DFT results

HSE06 on r²SCAN geometries predicts that an O atom (bonded to 1 In, 1 Ga and 1 Zn; 2.85 Å from the defect) at an O vacancy holding one H (charge +1; as H on metal; the missing O was bonded to 1 In, 1 Ga and 1 Zn; nearest metals In at 1.7 Å, Ga at 2.1 Å, Zn at 2.2 Å, Zn at 2.8 Å and Ga at 3.0 Å) in a-InGaZnO4 obtained at a quenching rate of 3 K ps⁻¹ (remark: such values missed their lab check; a learned potential made the glass) has a quadrupole coupling C_Q of ¹⁷O of 3.29 MHz. r2SCAN gives an O atom (bonded to 4 Zn; 3.43 Å from the defect) at interstitial H (charge +1; as a hydroxyl; nearest metals Zn at 2.3 Å, Zn at 2.4 Å, Zn at 2.4 Å, In at 2.5 Å and Zn at 2.6 Å) in non-crystalline In–Ga–Zn oxide with [In]:[Ga]:[Zn] = 1:1:4 (remark: such values missed their lab check; a learned potential made the glass; includes a lasting rearrangement of the glass) a quadrupole coupling C_Q of ¹⁷O of 2.14 MHz and a field-gradient asymmetry η of 0.66. HSE06 on r²SCAN geometries predicts that an O atom (of a hydroxyl; neighbours Zn at 1.92 Å (which has 4 O), In at 2.28 Å (6 O), In at 2.33 Å (5 O); H at 0.991 Å; 0.99 Å from the defect) at interstitial H (charge -1; as a hydroxyl; nearest metals Zn at 2.4 Å, Zn at 2.5 Å, In at 2.6 Å, In at 2.8 Å and In at 3.0 Å) in non-crystalline In–Ga–Zn oxide with [In]:[Ga]:[Zn] = 2:1:1 (remark: such values missed their lab check; a learned potential made the glass; metals trap two of the electrons, and in HSE06 such forms are almost never as stable as charge +1) has a quadrupole coupling C_Q of ¹⁷O of -4.15 MHz and a field-gradient asymmetry η of 0.80.